Simulation summary

Q: What does r²SCAN give for Ag at the Σ17 (530)[001] symmetric tilt boundary in bcc Mo (replacing molybdenum 1.9 Å from the grain-boundary plane, one solute atom for every 0.87 nm²) (remark: this method missed its lab check)?
A: The segregation energy from a substitutional site in bulk Mo (negative if bound) is -0.89 eV.